First-principles data

PBE+D3(BJ) predicts that Cd substituting for Ga in CuPt-ordered InGaAs2 (R3m) (1 in 7) (remark: doubtful: it includes the strain energy of another functional's geometry) has an energy of substitution of 0.99 eV.

r2SCAN gives a Ni_Cu center in Zr5CuPb3 (P63/mcm, No. 193) (1 in every 4 substituted) an energy of substitution of -0.23 eV.

PET-MAD-S 1.6 (machine-learned potential) gives Ge substituting for P (site 4 of 4) in Ga3P2Sb (P3m1) (1 in 12) an energy of substitution of 1.34 eV.

PBE predicts that an Au_Cd center (next to 3 S and 1 Se) in ordered CdS0.5Se0.5 (P3m1, No. 156) (1 in every 18 substituted) has an energy of substitution of 2.32 eV.

PBE gives a Sb_Sn center in TiSn3S8 (R-3m, No. 166) (1 in every 12 substituted) an energy of substitution of 0.53 eV.

PBEsol gives P substituting for C (next to 6 Hf) in Hf2Ta3C5 (C2/m) (1 in 15) an energy of substitution of 1.14 eV.

PBE predicts that a Cu_Co center in PdCoO2 delafossite (1 in every 7 substituted) has an energy of substitution of 1.70 eV.

SevenNet-0 (machine-learned potential) predicts that Cu substituting for Ni in CaMgNi4 (F-43m) (1 in 16) has an energy of substitution of 0.07 eV.

PBE gives Se substituting for As in Al4P3As (R3m) (1 in 4) an energy of substitution of 0.29 eV.

PBEsol gives a Ge_Al center in CuAlSi2O6 (C2/c, No. 15) (1 in every 4 substituted) an energy of substitution of 5.62 eV.

r2SCAN predicts that a Si_Ga center (site 2 of 2) in ordered Ga0.5Al0.5As (Cm, No. 8) (1 in every 9 substituted) has an energy of substitution of 1.87 eV.

SevenNet-0 (machine-learned potential) predicts that a Li_Hg center in ordered Hg0.5Zn0.5CO3 (R-3, No. 148) (1 in every 4 substituted) has an energy of substitution of -2.70 eV.